First-principles data

transition-state theory on HSE06-D3(BJ)//r2SCAN+rVV10 predicts that butanal adsorbed on hydroxylated m-ZrO2(-111), bridging OH coverage 4.5 nm⁻² (simulation cell cross-section 1.33 nm²) (remark: not checked against measurements; includes a rearrangement of the surface) has a Arrhenius activation energy of molecular desorption (250 °C) of 1.11 eV, a log10 of the rate constant of molecular desorption in s⁻¹ (150 °C) of 4.7, a log10 of the rate constant of molecular desorption in s⁻¹ (250 °C) of 7.3, a log10 of the rate constant of molecular desorption in s⁻¹ (350 °C) of 9.0 and a log10 of the rate constant of molecular desorption in s⁻¹ (450 °C) of 10.2. transition-state theory on optB88-vdW//r2SCAN+rVV10 predicts that WF6 adsorbed on amorphous Al2O3 with 7.2 OH/nm² (simulation cell cross-section 1.11 nm²) (remark: not checked against measurements; includes a surface proton's move; one patch of a glass that a learned potential made; the slab has a lower form) has a Arrhenius activation energy of molecular desorption (250 °C) of 1.52 eV, a log10 of the rate constant of molecular desorption in s⁻¹ (150 °C) of 0.4, a log10 of the rate constant of molecular desorption in s⁻¹ (250 °C) of 3.9, a log10 of the rate constant of molecular desorption in s⁻¹ (350 °C) of 6.3 and a log10 of the rate constant of molecular desorption in s⁻¹ (450 °C) of 7.9. transition-state theory on optB88-vdW//r2SCAN+rVV10 gives bis(ethylcyclopentadienyl)ruthenium adsorbed on clean Cu(111) surface (simulation cell cross-section 0.88 nm²) (remark: not checked against measurements) a Arrhenius activation energy of molecular desorption (250 °C) of 1.11 eV, a log10 of the rate constant of molecular desorption in s⁻¹ (150 °C) of 3.6, a log10 of the rate constant of molecular desorption in s⁻¹ (250 °C) of 6.1, a log10 of the rate constant of molecular desorption in s⁻¹ (350 °C) of 7.8 and a log10 of the rate constant of molecular desorption in s⁻¹ (450 °C) of 9.0. transition-state theory on HSE06-D3(BJ)//r2SCAN+rVV10 predicts that (cyclopentadienyl)trimethoxohafnium adsorbed on W native oxide, modeled as a-WO3 with 4.1 OH/nm² (simulation cell cross-section 1.46 nm²) (remark: not checked against measurements; a structure isn't fully relaxed; one patch of a glass that a learned potential made; the adsorbed molecule has a nearly broken bond) has a Arrhenius activation energy of molecular desorption (250 °C) of 1.53 eV, a log10 of the rate constant of molecular desorption in s⁻¹ (150 °C) of 4.6, a log10 of the rate constant of molecular desorption in s⁻¹ (250 °C) of 8.1, a log10 of the rate constant of molecular desorption in s⁻¹ (350 °C) of 10.4 and a log10 of the rate constant of molecular desorption in s⁻¹ (450 °C) of 12.1. transition-state theory on rev-vdW-DF2//r2SCAN+rVV10 predicts that HfCl4 adsorbed on a full inhibitor layer of aniline (bound by aniline → C6H6N* + ½ H2; 1.9 per nm²) on clean Ru(0001) surface (simulation cell cross-section 1.57 nm²) (remark: not checked against measurements; with estimated vibrations) has a Arrhenius activation energy of molecular desorption (250 °C) of 2.75 eV, a log10 of the rate constant of molecular desorption in s⁻¹ (150 °C) of -15.2, a log10 of the rate constant of molecular desorption in s⁻¹ (250 °C) of -8.9 and a log10 of the rate constant of molecular desorption in s⁻¹ (350 °C) of -4.7. transition-state theory on optB88-vdW//r2SCAN+rVV10 predicts that (cyclopentadienyl)tris(dimethylamido)hafnium adsorbed on a full inhibitor layer of butyl(dimethylamino)dimethylsilane (bound by SiMe2(nBu)(NMe2) + H* → SiC6H15* + C2H7N; 2.1 per nm²), less one molecule per cell, on amorphous SiO2 with 4.1 OH/nm² (simulation cell cross-section 1.45 nm²) (remark: not checked against measurements; one patch of a glass that a learned potential made; the slab has a lower form; with estimated vibrations) has a Arrhenius activation energy of molecular desorption (250 °C) of 1.23 eV, a log10 of the rate constant of molecular desorption in s⁻¹ (150 °C) of 4.4, a log10 of the rate constant of molecular desorption in s⁻¹ (250 °C) of 7.3 and a log10 of the rate constant of molecular desorption in s⁻¹ (350 °C) of 9.1. transition-state theory on rev-vdW-DF2//r2SCAN+rVV10 gives HfCl4 adsorbed on a full inhibitor layer of CF3COOH (bound by CF3COOH + NH2* → C2O2F3* + NH3; 3.4 per nm²), less one molecule per cell, on amorphous Si3N4 with 4.3 NH2 and 4.3 NH per 100 Å² of surface (simulation cell cross-section 1.16 nm²) (remark: not checked against measurements; one patch of a glass that a learned potential made; the slab has a lower form; with estimated vibrations) a Arrhenius activation energy of molecular desorption (250 °C) of 0.81 eV, a log10 of the rate constant of molecular desorption in s⁻¹ (150 °C) of 8.6, a log10 of the rate constant of molecular desorption in s⁻¹ (250 °C) of 10.5 and a log10 of the rate constant of molecular desorption in s⁻¹ (350 °C) of 11.7. transition-state theory on rev-vdW-DF2//r2SCAN+rVV10 predicts that MoCl5 adsorbed on a full inhibitor layer of 1,2-ethanedithiol (bound by ethanedithiol → C2H4* + 2 S* + H2; 2.0 per nm²) on clean W(110) surface (simulation cell cross-section 1.48 nm²) (remark: not checked against measurements; with estimated vibrations) has a Arrhenius activation energy of molecular desorption (400 °C) of 1.05 eV, a log10 of the rate constant of molecular desorption in s⁻¹ (250 °C) of 8.6, a log10 of the rate constant of molecular desorption in s⁻¹ (400 °C) of 10.8 and a log10 of the rate constant of molecular desorption in s⁻¹ (550 °C) of 12.3. transition-state theory on rev-vdW-DF2//r2SCAN+rVV10 gives Mo(CO)6 adsorbed on a full inhibitor layer of 2,2,6,6-tetramethyl-3,5-heptanedione (enol) (bound by Hthd → C11H19O2* + ½ H2; 1.3 per nm²), less one molecule per cell, on clean Mo(110) surface (simulation cell cross-section 1.54 nm²) (remark: not checked against measurements; the adsorbed molecule has taken so much charge that it has all but reacted; with estimated vibrations) a Arrhenius activation energy of molecular desorption (250 °C) of 4.84 eV, a log10 of the rate constant of molecular desorption in s⁻¹ (150 °C) of -37.1, a log10 of the rate constant of molecular desorption in s⁻¹ (250 °C) of -26.1 and a log10 of the rate constant of molecular desorption in s⁻¹ (350 °C) of -18.6. transition-state theory on r2SCAN+rVV10 predicts that MoOCl4 adsorbed on a full inhibitor layer of butylphosphonic acid (bound by BuPO3H2 → PC4H10O3* + ½ H2; 5.6 per nm²), less one molecule per cell, on bare TiN(100) (1.78 nm² cell) (remark: not checked against measurements; each molecule is taken to wait as the bound ion; the adsorbed precursor is ionized, so this holds only at about one per cell; with estimated vibrations) has a Arrhenius activation energy of molecular desorption (400 °C) of 1.81 eV, a log10 of the prefactor of molecular desorption in s⁻¹ (400 °C) of 16.6, a log10 of the rate constant of molecular desorption in s⁻¹ (250 °C) of -0.9, a log10 of the rate constant of molecular desorption in s⁻¹ (400 °C) of 3.0 and a log10 of the rate constant of molecular desorption in s⁻¹ (550 °C) of 5.5. transition-state theory on rev-vdW-DF2//r2SCAN+rVV10 predicts that 1-hexyne adsorbed on amorphous HfO2 with 6.7 OH per nm² (1.19 nm² cell) (remark: not checked against measurements; one patch of a glass that a learned potential made) has a Arrhenius activation energy of molecular desorption (250 °C) of 0.76 eV, a log10 of the rate constant of molecular desorption in s⁻¹ (150 °C) of 8.1, a log10 of the rate constant of molecular desorption in s⁻¹ (250 °C) of 9.9, a log10 of the rate constant of molecular desorption in s⁻¹ (350 °C) of 11.0 and a log10 of the rate constant of molecular desorption in s⁻¹ (450 °C) of 11.8.